[r²SCAN] TaRuO4 (No. 65): electronic density of states near the Fermi level (within about 0.2 eV) = 0.535 states/eV per atom
[GGA-PBEsol] Cu2InGaO4 (No. 164), same cell size and shape as Cu2InAlO4: mean NN distance = 1.879 Å, average distance from the Ga site to its 6 nearest neighbors = 2.013 Å